Formula, Symmetry, Functional, Result
CoMg3Sc4, P4/mmm, DFT (r2SCAN), "resistivity × MFP, worst axis 42.3 ×10⁻¹⁶ Ω m²; spin polarisation of the current 31 %"
La3AgN, Pnma, r2SCAN+rVV10, "resistivity × MFP, worst axis 41.3 ×10⁻¹⁶ Ω m²"
LuPdZn, P-62m, DFT (r2SCAN), "resistivity × MFP, worst axis 20.3 ×10⁻¹⁶ Ω m²"
GdIn2Ni, Cmcm, DFT (r2SCAN), "resistivity × MFP, worst axis 21.2 ×10⁻¹⁶ Ω m²; spin polarisation of the current -16 %"
Al2HfO9Sr3, P-3m1, DFT (r2SCAN), "resistivity × MFP, worst axis 45.3 ×10⁻¹⁶ Ω m²; spin polarisation of the current -99 %"
AlCuSm, P-62m, DFT (r2SCAN), "resistivity × MFP, worst axis 24.7 ×10⁻¹⁶ Ω m²"
Ba4NTe2, I4/mmm, r2SCAN+rVV10, "resistivity × MFP, worst axis 90.7 ×10⁻¹⁶ Ω m²"
SrCu2Ga, P63/mmc, DFT (r2SCAN), "resistivity × MFP, worst axis 48.6 ×10⁻¹⁶ Ω m²"